Calculated properties

P-3m1 hexagonal La₂O₃ (0001) film, free-standing, 4 cation layers, 3 HCl adsorbed per side per 53 Å², (2×2) surface unit cell, indices of the 3.9 × 3.9 × 6.1 Å bulk cell | r2SCAN+rVV10 (remark: not checked against measurements; the film left that phase as it relaxed, and what it became depends on the search; the phase may yet survive in DFT; sensitive to the arrangement of H) | mean cation–Cl bond length for 3-coordinate Cl on the higher-vacuum-level side 2.96 Å | average Bader charge of 3-fold cation-coordinated chlorine at the higher-vacuum-level surface -0.75 e | mean cation–O bond length for 4-coordinate O on the higher-vacuum-level side 2.46 Å | average Bader charge of 4-fold cation-coordinated oxygen at the higher-vacuum-level surface -1.35 e | average bond length of OH bonded to 3 cations on the surface with the higher vacuum level 2.57 Å | average net Bader charge of OH with 3 cation neighbors at the higher-vacuum-level surface -0.75 e